Calculated properties

## InAl4P4As (Imm2, No. 44)
r2SCAN+D4 results
remark: doubtful
hole eff. mass (directional harmonic avg.): 0.370 m_0

## Na2SrO2(11-20) slab (P-3m1, No. 164), slab thickness = 11.2 Å
HISS+SOC results
E_vac − E_VBM: 4.7 eV

## Au2Cu2Sn (P4/mbm, No. 127), neutral Au-site vacancy (VAu), 30-atom cell, μi = μi(pure element)
PET-OMat-S (machine-learned potential) results
defect formation energy: 0.9 eV

## SrZn2F6(11-20) slab (P-31m, No. 162), slab thickness = 8.0 Å
HSE06 results
surface energy per unit area: 0.5 J m⁻²

## Sb2CuCS2 (Cm, No. 8)
PBEsol results
average volume per atom: 18 Å³ per atom

## Pd2P (Cmc21, No. 36)
LDA results
remark: doubtful: it includes the strain energy of another functional's geometry
formation energy: -0.5 eV per atom

## Cd2HgTe3(010) slab (Imm2, No. 44), slab thickness = 20.7 Å
PBEsol results
electron affinity: 4.4 eV

## Mg4IrCu2 (R-3m, No. 166)
PBEsol results
incompressibility: 74 GPa

## Sr3Ta2O7 (I4/mmm, No. 139), neutral Ta-site vacancy (VTa), 24-atom cell, μi = μi(pure element)
MACE-MPA-0 (machine-learned potential) results
defect formation energy: 3.1 eV

## Pb4SSe2Te (P4/mmm, No. 123)
SevenNet-0 (machine-learned potential) results
Hill-averaged shear modulus GH: 18.08 GPa
E_Hill: 47.30 GPa
stiffness matrix element C11: 62.50 GPa
stiffness matrix element C12: 43.90 GPa
stiffness matrix element C13: 13.75 GPa
stiffness matrix element C33: 102.2 GPa

## CrFe2Al(110) slab (P4/mmm, No. 123), slab thickness = 3.9 Å
PBEsol results
remark: doubtful
surface energy per unit area: 2.6 J m⁻²

## Sc6SnGeN (F-43m, No. 216)
WC results
remark: doubtful: it includes the strain energy of another functional's geometry
ΔH_mix relative to Sc6Sn2N (Fm-3m) and Sc6Ge2N (Fm-3m): 9.313 meV/atom